{"compound": "Ge8ScY3", "space_group": "C222", "method": "PBEsol", "formation energy from the elements [eV atom⁻¹]": -0.54}
{"compound": "ordered FrBr0.8I0.2", "space_group": "Immm", "system": "(100) surface, 7.9 Å thick layer", "method": "HSE06", "E_vac − E_CBM [eV]": 1.67}
{"compound": "RhS2Te", "space_group": "R-3m", "method": "PBEsol", "volume [Å³/atom]": 20.6}
{"compound": "In3Mg4", "space_group": "P6_3/m", "system": "Pb atom occupying a Mg lattice site (next to 9 In and 3 Mg), 1 out of 16", "method": "PBEsol", "remark": "doubtful", "substitution energy E_sub [eV]": 0.38}
{"compound": "Hf4BC3", "space_group": "Pm-3m", "system": "neutral Hf interstitial, 32-atom cell", "method": "r2SCAN", "largest atomic shift in the host crystal [Å]": 0.548}
{"compound": "ordered In0.5Sc0.5N", "space_group": "Pmc2_1", "system": "(010) surface, 18.3 Å thick layer", "method": "PBEsol", "E_vac − E_CBM [eV]": 4.08}
{"compound": "K2N6NiO12Sr", "space_group": "Fm-3", "system": "neutral Sr-on-K antisite, 44-site supercell", "method": "PBEsol", "total magnetic moment per cell [μB]": 4.999, "maximum local spin moment [μB]": 1.315}
{"compound": "FeNb6Rh", "space_group": "Pm-3", "method": "PBEsol", "density of states N(E) averaged over approximately EF ± 0.4 eV [states/eV per atom]": 0.868}